Compound & Space group & Theory & Formation energy per atom [eV per atom] \\
\hline
Rh2VGe & Cmcm & r2SCAN meta-GGA & -0.5 \\
ScCo4Sn6 & I-42m & r2SCAN meta-GGA & -0.1 \\
ordered Ba0.25Sr0.25Ca0.5Au & R-3m & r2SCAN meta-GGA & -0.8 \\
BaNi5P3 & Cmcm & r2SCAN meta-GGA & -0.7 \\
MnZr4S8 & F-43m & r2SCAN meta-GGA & -1.7 \\
Cu6TiNbSe8 & P-42m & r2SCAN meta-GGA & -0.6 \\
Ca2LaZn9 & R-3m & r2SCAN meta-GGA & -0.3 \\
LaAu2Al & R-3m & r2SCAN meta-GGA & -0.8 \\
Rb3CaNp2O9 & P3m1 & r2SCAN+U & -2.7 \\
Mg4Ga2Al5 & P2/m & r2SCAN meta-GGA & 0.0 \\
CsTlHfF6 & P312 & r2SCAN meta-GGA & -3.4 \\
SrAg2Zn9 & R-3m & r2SCAN meta-GGA & -0.1 \\
LaAg5 & P6/mmm & r2SCAN meta-GGA & -0.2 \\
Ag4Zn8Ge & Pmm2 & r2SCAN meta-GGA & 0.1 \\
Fe2RhPd3 & Cmmm & r2SCAN meta-GGA & -0.1 \\
K5NpS6 & C2/m & r2SCAN+rVV10 & -1.3 \\